reaction Rh(CH2CHCHCH2)(Cp)* → Rh(cyclo[CCHCHCHCH])(CH2CHCHCH2)* + H* on Rh(211) precovered with 7.9 NH per nm², 1.78 nm² surface supercell
functional: optB88-vdW//rev-vdW-DF2
remark: the same calculation in rev-vdW-DF2 missed its lab check on clean surfaces' barriers
forward activation barrier from the adsorbed reactant: 0.90 eV
transition-state energy relative to the gas-phase reactant: -0.25 eV

(CH3)3CNH2(ads) → CH3C(CH2)(CH3)NH2(ads) + H(ads) on Ir(111) at a CO precoverage of 7.8 nm⁻², 1.03 nm² surface supercell
functional: RPBE//rev-vdW-DF2
remark: the layer rearranges into a higher form than its reference, and a lower one may exist; the reactant is unbound in this method, so this means little
forward activation barrier from the adsorbed reactant: 1.52 eV

reaction CH3CH2I* → CH2CH2I* + H* on Ru(0001) precovered with 2.9 TMM per nm², 1.02 nm² cell, tmm: trimethylenemethane
functional: rev-vdW-DF2
remark: this method missed its lab check on clean surfaces' barriers; further bonds break past the saddle
forward activation barrier from the adsorbed reactant: 0.87 eV
transition-state energy relative to the gas-phase reactant: 0.51 eV